an extra Ti atom in amorphous Al2O3, charge +3, Fermi level at mid-gap, mean over cells' lowest sites
functional: PBEsol on r2SCAN geometries
remark: not checked against measurements; a learned potential made the glass
E_sol (ref. bulk Ti): -1.35 eV
insertion energy relative to an isolated Ti atom: -7.18 eV

Ni atom dissolved interstitially in amorphous Hf2Si2O5N2, charge +1, Fermi level at mid-gap, mean over cells' lowest sites
functional: DFT (r2SCAN)
remark: not checked against measurements; a learned potential made the glass
E_sol (ref. bulk Ni): 1.24 eV
insertion energy relative to an isolated Ni atom: -3.35 eV

cubic AlRh in Pm-3m, #221, Ar bound to the Rh vacancy, Ar next to 8 Al and 6 Rh, including the vacancy's formation, Ar taken from Ar gas, removed Rh referred to the pure element
functional: PBEsol on rescaled r2SCAN geometries
remark: not checked against measurements
solution energy without ZPE correction: 8.34 eV
solution energy including r2SCAN zero-point energy: 8.38 eV

RuTi in Pm-3m, In on Ru's site, rich limits set by the pure elements or spontaneous vacancies, ignoring other compounds
functional: PBEsol on r2SCAN geometries
remark: not checked against measurements
In impurity formation energy in the Ru-rich limit, referenced to bulk In: 2.12 eV
In impurity formation energy in the Ti-rich limit, referenced to bulk In: 0.61 eV